Calculated properties

DFT-PBEsol run on Hg2InAlF4 (P1) finished: lowest q = 0 optical phonon frequency ν_opt (minus sign if imaginary) = 13.95 1/cm
rVV10 run on InSiTe3 (No. 12) finished: lowest q = 0 optical phonon frequency ν_opt (minus sign if imaginary) = 31.22 1/cm
PET-OMat-S (machine-learned potential) run on LiAg2SbS4 (No. 82) finished: lowest q = 0 optical phonon frequency ν_opt (minus sign if imaginary) = 30.87 1/cm
DFT-PBEsol run on GeSi5C2 (R3m) finished: lowest q = 0 optical phonon frequency ν_opt (minus sign if imaginary) = 50.28 1/cm